First-principles data

formula & space group & case & theory & remark & net magnetic moment [μB/atom] & experiment \\
\hline
rock-salt MnS & Fm-3m & on the lattice of CdS & DFT-LDA & - & 2.47 & - \\
FeTe & - & sheet & PW91 & - & 0.93 & - \\
TiFeO$_{3}$ & Cmcm & - & revTPSS & - & 0.80 & - \\
FeNiP & Pm & +2% (010) biaxial strain, out-of-plane dimension fixed & DFT (PBE) & - & 0.38 & - \\
Eu$_{3}$CrC$_{3}$ & P6$_{3}$/m & - & PBE+U & - & 3.02 & - \\
Sc$_{2}$InAl$_{3}$Cu$_{3}$O$_{12}$ & Cm & - & r2SCAN meta-GGA & - & 0.14 & - \\
Rb$_{2}$TlVO$_{4}$ & P2$_{1}$/m & - & PBE+U & - & 0.00 & - \\
NiAs-type MnSe & - & +1% strain applied along the [1-100] axis & B3LYP & - & 0.00 & - \\
Fe & I4/mmm & biaxially strained by -2% in the (100) plane & DFT (PBEsol) & - & 0.00 & Fe (bct, I4/mmm): saturation moment per atom 2.2 μB (40 K, 0.8 nm film on MgO(001), Au capped, polarised neutron reflection) \\
TiMoNi$_{4}$ & F-43m & - & DFT (PBE) & - & 0.37 & - \\
Cs$_{2}$NaFeF$_{6}$ & Fm-3m & -4.5% (001) biaxial strain, out-of-plane dimension fixed & DFT (PBEsol) & - & 0.50 & - \\
HfWTi2O8 & P-4m2 & +3% biaxial strain in the (110) plane & DFT (PBE) & - & 0.12 & - \\
Mn2HfSi2 & Pbcm & - & DFT (PBE) & - & 0.39 & - \\
Ca$_{4}$Ni$_{6}$WO$_{16}$ & Fmm2 & - & r2SCAN meta-GGA & - & 0.00 & - \\
CdMnSSe & P3m1 & spins antiparallel between neighbouring (10-10) planes & DFT (PBE) & - & 0.00 & - \\
NdFeO$_{3}$ & Pm-3m & at p = 20 GPa & DFT (PBE) & not the ground state; doubtful & 0.13 & - \\